orthorhombic perovskite YGaO3 by NEVPT2 => E(⁴T_2) of Cr³⁺ 2.27 eV, Cr³⁺ ⁴T1(F) band energy 3.31 eV
wolframite-type GaTaO4 (P2/c) by NEVPT2 => E(⁴T_2) of Cr³⁺ 2.00 eV, Cr³⁺ ⁴T1(F) band energy 3.02 eV
BaSc2O4 (C2/c) by NEVPT2 => E(⁴T_2) of Cr³⁺ 2.07 eV, Cr³⁺ ⁴T1(F) band energy 3.07 eV